DFT results

When the (010) face of Al2 As1 In3 P4 [Imm2] (film thickness 4.1 Å) is calculated with HSE06, the ionization energy is 5.66 eV. We ran rVV10 on the (11-20) surface of KZnP [P63/mmc] (4.0 Å film) and found that its ionization energy is 3.28 eV. We ran HSE06 on the (100) surface of KLiCrO4 [I-4] (13.8 Å film) and found that its ionization energy is 7.69 eV. We ran r²SCAN+D3(BJ) on a 2D sheet of Cl2 Nb1 Se2 [P-1] (2 layers thick) and found that its ionization energy is 5.44 eV. When the (010) surface of Y4AlCl5 [C2/m] (3.7 Å film) is calculated with AM05, the ionization energy is 2.73 eV. We ran MS-PBEl on the (110) surface of RbBaHgBi [F-43m] (11.9 Å film) and found that its ionization energy is 2.63 eV. When the (001) face of Ba3 O1 Si1 [Pnma] (film thickness 7.4 Å) is calculated with GGA-PBEsol, the ionization energy is 1.83 eV. We ran r²SCAN on the (010) face of Hg1 Mg1 Te3 Zn1 [Cm] (film thickness 8.9 Å) and found that its ionization energy is 5.58 eV. We ran HSE06 on the (11-20) face of In3 Te2 [R-3m] (film thickness 4.3 Å) and found that its ionization energy is 4.96 eV. When the (100) face of Ca2 O4 Sn1 [Pbam] (film thickness 8.6 Å) is calculated with SG4, the ionization energy is 5.38 eV. When a 2D sheet of S3 Se1 Sn1 Ti1 [Pm] (2 layers thick) is calculated with rev-vdW-DF2 (remark: doubtful), the ionization energy is 6.37 eV. When the (001) face of K2 Pd3 Te4 [Fmmm] (film thickness 20.2 Å) is calculated with r²SCAN, the ionization energy is 3.68 eV.